First-principles data

According to MS2, the (110) surface of AlN (space group F-43m) (6.2 Å film) (remark: doubtful: it includes the strain energy of another functional's geometry) has a surface energy of 2.5 J/m2.
According to r2SCAN meta-GGA, a neutral Mg-on-La antisite (Mg_La) in GaLaMg (space group P31m) (pure-element reservoirs, 27-atom supercell) has a formation energy of 1.4 eV.
According to PBE+D3, the (110) facet of ordered Mg0.5Zn0.5O (space group P4/mmm) (6.4 Å thin film) has an ionization potential of 4.4 eV.
At the revPBE level, the (010) facet of Al2Bi3Ga (space group Imm2) (20.2 Å thin film) (remark: doubtful: it includes the strain energy of another functional's geometry) shows a surface energy of 0.4 J/m2.
At the DFT (PBE) level, a neutral vacancy on the Ga sublattice (V_Ga) (site 1 of 2) in AlGa2O6Sc (space group R3) (40-atom host supercell) shows a net spin moment of the cell of 2.998 μB and a largest spin moment on one atom of 0.441 μB.
At the DFT (PBEsol) level, Mn on the Cu site (Mn_Cu) in AuCuLaO4Y (space group P-6m2) (sublattice concentration 1/6) shows a net spin moment of the cell of 4 μB.
At the PET-OMAD-S (machine-learned potential) level, Pb on the B site (Pb_B) in Al3As2BP2 (space group P3m1) (sublattice concentration 1/4) shows a substitution energy of -0.2 eV.
According to r2SCAN meta-GGA, the (010) facet of ordered In0.25Ga0.25Al0.5Sb (space group Cm) (6.6 Å thin film) has an electron affinity of 4.8 eV.